crystal & symmetry & system & theory & remark & result \\
\hline
Mg$_{2}$Zn$_{3}$S$_{2}$O$_{3}$ & P1, #1 & - & MACE-MPA-0+D3(BJ) (machine-learned potential) & - & Hill shear modulus 27.11 GPa; E$_{Hill}$ 73.79 GPa; Γ-point frequency of the computational cell's topmost phonon branch 497.0 1/cm; mixing enthalpy with respect to C2 Mg$_{2}$Zn$_{3}$O$_{5}$ and C2 Mg$_{2}$Zn$_{3}$S$_{5}$ 55.00 meV atom⁻¹; ν (Hill average) 0.361; longitudinal wave velocity of the polycrystalline aggregate 5.573 km/s \\
(1 1 0) Fe$_{4}$Pt$_{3}$Ni surface & P4/mmm, #123 & 5.6 Å film & GGA-PBEsol & - & work function Φ 5.07 eV \\
(1 0 0) HfNi$_{2}$Si$_{2}$ surface & P4/nmm, #129 & 3.7 Å film & HISS & doubtful & density of states within about 0.2 eV of the Fermi energy 0.388 states/eV per atom \\
Pb$_{3}$SnS$_{4}$ & Pmn2$_{1}$, #31 & point defect V$_\text{S}^{0}$ (site 1 of 3), 32-atom cell & HSE06 & - & computed largest spacing between adjacent energy levels near the Fermi level 0.510 eV; computed E$_{gap}$ (HOMO-LUMO) 0.510 eV \\